Computed values

zirconium nitride (Fm3̄m), Br trapped at a vacancy of Zr, Br with 6 N and 4 Zr neighbors, incl. vacancy formation, μ_Br from HBr with H₂ released, μ_Zr from pure Zr / PBEsol on rescaled r²SCAN geometries (remark: not checked against measurements) / solution energy (without zero-point energy) 7.98 eV / solution energy (with zero-point energy from r2SCAN) 7.99 eV
the second transition state in the aqueous cleavage of the Si-Si bond of SiF3-SiH2SiH3 (a cluster model of silicon) by water, 3 further explicit waters, in pure water, associative path; at this point: Si-Si breaks and 3 H transfers / ωB97M-V/SMD//B3LYP-D4 / Si-Si Wiberg bond order (bond to the leaving group) 0.18 / intrinsic atomic orbital charge on the central Si 2.06 e / intrinsic atomic orbital charge on the leaving Si -0.35 e
Pd grain-boundary diffusion in the (112̄2)[11̄00] symmetric tilt GB of HCP Ru / GGA-PBEsol (remark: the same calculation in r2SCAN missed its lab check) / energy of the substitutional Pd above the most stable state of Pd there 0.00 eV / energy of the pair of substitutional Pd and a vacancy on Ru sites above the most stable state of Pd there 2.26 eV
initially bare Al(110), then modified (added O: 2.2 per nm²), recoil ejection of O from the surface, kick along the outward normal to the O atom, which has 3 O-Al bonds to the surface and is outermost, 0.90 nm² cell at 0 K, one trajectory after a recoil of 9.691 eV / r²SCAN molecular dynamics / force pulling the O back (at 56.26 fs) 0.44 eV/Å / force pulling the O back (at 69.23 fs) 0.23 eV/Å